{"formula": "Hf5O2N5", "sg": "C2/m", "xc": "LDA", "bulk modulus K [GPa]": 271}
{"formula": "Pt15CuSi8", "sg": "I-4m2", "xc": "r2SCAN", "bulk modulus K [GPa]": 219}
{"formula": "SrHg2Cd9", "sg": "I4_1/amd", "xc": "r2SCAN", "bulk modulus K [GPa]": 54}
{"formula": "CaAgP", "sg": "P-62m", "xc": "r2SCAN", "bulk modulus K [GPa]": 73}
{"formula": "InSbTe3", "sg": "R3m", "xc": "r2SCAN+rVV10", "bulk modulus K [GPa]": 30}
{"formula": "InZr2Te4", "sg": "P-3m1", "xc": "r2SCAN+rVV10", "bulk modulus K [GPa]": 33}
{"formula": "NdHfSbO6", "sg": "P312", "xc": "r2SCAN", "bulk modulus K [GPa]": 147}
{"formula": "PbCuPdSe3", "sg": "P212121", "xc": "r2SCAN", "bulk modulus K [GPa]": 48}